Computed values

compound & space group & theory & net moment [μB per atom] \\
\hline
monoclinic Gd$_{2}$NbO$_{5}$ & Cm, #8 & r2SCAN & 0.00 \\
monoclinic Hg$_{5}$GaP$_{2}$O & P2$_{1}$/c, #14 & r²SCAN+rVV10 & 0.00 \\
CaLa2ZrSe6 & C2/c & r²SCAN+rVV10 & 0.00 \\
cubic CsNbN$_{2}$ & Fd$\bar{3}$m, #227 & HSE06 & 0.00 \\